Computed values

elementary step SiH3Cl* → SiH2Cl* + H* on the Ni/Si-terminated NiSi(111) surface precovered by 1.3 iPr-amd nm⁻², 1.54 nm² cell, iPr-amd: N,N'-diisopropylacetamidinate
functional: rev-vdW-DF2
remark: this method missed its lab check on clean surfaces' barriers; getting through the layer probably has a higher barrier; no saddle, as the path falls straight to the products
maximum energy along the proposed path relative to the separately adsorbed products: 1.18 eV
E_max of the proposed path vs. gas-phase reactant: -0.31 eV

Si2H6* → 2 SiH3* on Cl-precovered, Si-terminated CoSi2(111) (9.9 Cl nm⁻²), 1.12 nm² cell
functional: RPBE//rev-vdW-DF2
remark: the surface itself rearranges; the layer rearranges into a lower form than its reference; an adsorbed state may be short-lived; the layer has a lower arrangement that the search missed; the layer rearranges into a higher form than its reference, and a lower one may exist; may include a further rebuilding of the surface; no saddle, and the path may rise further
maximum energy along the proposed path relative to the separately adsorbed products: 2.36 eV